{"formula": "HfPtPd₂", "sg": "No. 139", "xc": "r2SCAN", "unit-cell parameter a [Å]": 3.974, "c [Å]": 8.108, "crystal density [g/cm3]": 15.21, "mean nearest-neighbour distance [Å]": 2.810}
{"formula": "ScHfSnN", "sg": "No. 164", "xc": "PBEsol", "intrinsic resistivity at 300 K [micro-ohm cm]": 16.8}
{"formula": "Sr₂PtPd₃", "sg": "No. 166", "xc": "HSE06", "DOS near EF (about ±0.2 eV) [states/eV per atom]": 0.301, "Hill-averaged shear modulus GH [GPa]": 37.85, "aggregate Young's modulus Y (VRH) [GPa]": 99.94, "elastic stiffness c11 [GPa]": 144.5, "elastic stiffness c12 [GPa]": 66.05, "elastic stiffness c13 [GPa]": 62.87}
{"formula": "Ta₂NbWGe₂Si₆", "sg": "No. 107", "xc": "PBEsol", "average volume per atom [Å^3/atom]": 14.5}
{"formula": "CaHgZn₂Te₄", "sg": "No. 82", "xc": "HSE06", "theoretical smallest direct gap [eV]": 1.537}
{"formula": "HZO", "sg": "No. 65", "case": "biaxial ε∥ = +1%, (100) plane", "xc": "r2SCAN-L", "E(ε) − E(0) [meV atom⁻¹]": 3.823, "mean biaxial stress (tension positive) [GPa]": 5.338}
{"formula": "BaAgGa3", "sg": "I-4m2", "xc": "PET-MAD-S 1.6 (machine-learned potential)", "remark": "without LO-TO splitting", "ω_max(Γ) [cm-1]": 167}
{"formula": "Ag₅Mg", "sg": "No. 155", "xc": "PET-MAD-S 1.6 (machine-learned potential)", "remark": "without LO-TO splitting", "ω_max(Γ) [cm-1]": 208}
{"formula": "Mg₆TiO₈", "sg": "No. 225", "xc": "PBEsol", "theoretical VBM–CBM gap [eV]": 3.65}
{"formula": "Al₄PAsSb₂", "sg": "No. 25", "xc": "PBEsol", "average volume per atom [Å^3/atom]": 25.2}
{"formula": "K₂Na₃H₅", "sg": "No. 12", "xc": "HSE06", "theoretical smallest direct gap [eV]": 4.447, "mh* (harmonic average over directions) [m_0]": 2.010, "Hill-averaged shear modulus GH [GPa]": 13.92, "aggregate Young's modulus Y (VRH) [GPa]": 33.37, "VRH Poisson's ratio": 0.198, "polycrystalline longitudinal sound velocity [km/s]": 5.055}
{"formula": "ZrTi₂B₂", "sg": "No. 139", "xc": "PBEsol", "intrinsic resistivity at 300 K [micro-ohm cm]": 25.7}
{"formula": "chalcopyrite zinc tin nitride", "case": "under 5 GPa", "xc": "LDA", "average volume per atom [Å^3/atom]": 12.8}
{"formula": "Ti8Mo2CuNi", "sg": "I4/mmm", "xc": "PET-OMat-S (machine-learned potential)", "remark": "without LO-TO splitting", "ω_max(Γ) [cm-1]": 245}
{"formula": "KSnFI2", "sg": "P21/m", "case": "+3% biaxial strain in the (001) plane", "xc": "HSE06+D3(BJ)", "theoretical VBM–CBM gap [eV]": 2.98}
{"formula": "CuF3", "sg": "R-3c", "case": "+2.4% biaxial strain in the (10-10) plane", "xc": "r2SCAN", "average volume per atom [Å^3/atom]": 12.3}
{"formula": "Rb₂NbSeBr₃F₂", "sg": "No. 42", "xc": "PBEsol", "remark": "without LO-TO splitting", "ω_max(Γ) [cm-1]": 610}
{"formula": "Nb4V2CN5", "sg": "P3m1", "xc": "LDA", "remark": "doubtful: it includes the strain energy of another functional's geometry", "formation energy per atom [eV/atom]": -1.31}
{"formula": "SrIr₂O₆", "sg": "No. 162", "xc": "PBEsol", "remark": "doubtful", "formation energy per atom [eV/atom]": -1.33}
{"formula": "Si₂CGe", "sg": "No. 186", "xc": "PET-MAD-S 1.6 (machine-learned potential)", "formation energy per atom [eV/atom]": 0.34}
{"formula": "CaRhO₆I", "sg": "No. 149", "xc": "r2SCAN", "average volume per atom [Å^3/atom]": 12.9}
{"formula": "scheelite lutetium orthovanadate", "case": "under 10 GPa", "xc": "HSE12s", "lowest optical-branch frequency at the BZ center (negative for an imaginary mode) [cm-1]": 125.5}
{"formula": "Zr₄NiPd", "sg": "No. 97", "xc": "r2SCAN", "DOS near EF (about ±0.2 eV) [states/eV per atom]": 1.019}
{"formula": "Pd₅Mg", "sg": "No. 189", "xc": "PBEsol", "remark": "doubtful", "DOS near EF (about ±0.2 eV) [states/eV per atom]": 1.238}
{"formula": "InGa2AlSb2As2", "sg": "Cm", "xc": "LDA", "remark": "without LO-TO splitting", "ω_max(Γ) [cm-1]": 340}
{"formula": "GaAl₃N₃As", "sg": "No. 6", "xc": "PET-OMAD-S (machine-learned potential)", "average volume per atom [Å^3/atom]": 13.1}
{"formula": "ScIn₅N₆", "sg": "No. 156", "xc": "HSE06", "theoretical smallest direct gap [eV]": 1.217, "mh* (harmonic average over directions) [m_0]": 0.398}
{"formula": "HfZrRu₂Sb₂", "sg": "No. 115", "case": "ε_[110] = -1.2%, uniaxial", "xc": "LAK", "average volume per atom [Å^3/atom]": 21.5}
{"formula": "Fr₅CuO₂Te", "sg": "No. 123", "xc": "HSE06", "theoretical smallest direct gap [eV]": 1.475}
{"formula": "Nb₂Si", "sg": "No. 140", "xc": "HSE06", "theoretical VBM–CBM gap [eV]": 0.00}
{"formula": "In₃Al₂As₄Sb", "sg": "No. 160", "xc": "LDA", "remark": "doubtful: it includes the strain energy of another functional's geometry", "formation energy per atom [eV/atom]": -0.22}
{"formula": "VGa", "sg": "No. 63", "case": "biaxial ε∥ = +0.75%, (001) plane", "xc": "HSE06", "remark": "without LO-TO splitting", "ω_max(Γ) [cm-1]": 324}